{"formula": "CrB-type HfAl", "sg": "Cmcm, no. 63", "case": "temperature: 300, mass of: Al, mass: 90.0", "xc": "Boltzmann equation in r2SCAN, with Al's mass set to 90", "average frequency-normalised phonon broadening at 300 K from Boltzmann transport in r2SCAN with a modified mass for one element [%]": 0.70, "relative coherence contribution to the lattice thermal conductivity at 300 K (BTE, r2SCAN, one element's mass changed) [%]": 1.00, "relative weight of four-phonon processes in the scattering of heat-conducting phonons at 300 K after changing the mass of one atomic species (r2SCAN Boltzmann transport) [%]": 6.0, "phonon mean free path at 50% cumulative lattice thermal conductivity at 300 K (BTE, r2SCAN, one element's mass changed) [nm]": 26.2}